Crystal; Space group; System; Functional; Result
trigonal Mg2Hg4SSe5; P3m1, #156; under biaxial strain of -1% in the (0001) plane; HSE06; computed Eg (direct) 0.445 eV
hexagonal TiRuAs; P-62m, #189; -; PET-OMat-S (machine-learned potential); K0 187 GPa
V2MoGe; Ama2; -; SevenNet-0 (machine-learned potential); min. optical phonon freq. at Γ (imag. as negative) 114.0 cm⁻¹
rhombohedral PtHgF6; R-3, #148; ε_[0001] = -1.6%, uniaxial; PBEsol; "E_strained − E_unstrained 0.324 meV/atom; stress along the uniaxial loading direction (positive for tension) -0.387 GPa"